AgSi2P3 (space group No. 44) by r²SCAN -> enthalpy of formation -0.2 eV per atom
Zn4CsP3 (space group No. 123) by WC -> enthalpy of formation -0.3 eV per atom
RbCs3Br3I (space group No. 38) by AM05 -> enthalpy of formation -2.0 eV per atom
Sn2Sb2Te4Se (space group Cm) by r²SCAN -> enthalpy of formation -0.2 eV per atom
Pb6S3Se2Te (space group No. 156) by MACE-MPA-0 (machine-learned potential) -> enthalpy of formation -0.4 eV per atom
NiAuMn (space group No. 107) by RPA@PBEsol (remark: not the ground state; doubtful: it includes the strain energy of another functional's geometry) -> enthalpy of formation -0.1 eV per atom
Ge11C5 (space group No. 156) by r²SCAN -> enthalpy of formation 1.0 eV per atom
Ti2Sr2Ba2Te3Se5 (space group No. 1) by PET-OMat-S (machine-learned potential) -> enthalpy of formation -1.5 eV per atom
AlInS2 (space group No. 15) by PET-OMAD-S (machine-learned potential) -> enthalpy of formation -0.8 eV per atom
In2K2SiGe3O12 (space group No. 1) by r2SCAN+D3(BJ) (remark: doubtful: it includes the strain energy of another functional's geometry) -> enthalpy of formation -2.1 eV per atom
Sn2InPtBa (space group No. 44) by r²SCAN -> enthalpy of formation -0.7 eV per atom
SnHgCu2S2Se2 (space group No. 42) by LDA (remark: doubtful: it includes the strain energy of another functional's geometry) -> enthalpy of formation -0.3 eV per atom
ZrCd6O8 (space group No. 225) by r²SCAN -> enthalpy of formation -1.7 eV per atom
Zn5HgO6 (space group C2/m) by MACE-MPA-0 (machine-learned potential) -> enthalpy of formation -1.2 eV per atom
LiNbO3-type MgTiO3 (space group R3c) by rSCAN -> enthalpy of formation -3.3 eV per atom [expt.: MgTiO3 (R-3): formation enthalpy = -3.2597 eV/atom (298.15 K, solution calorimetry)]
Ru5TaSi4 (space group No. 123) by GAM -> enthalpy of formation -1.1 eV per atom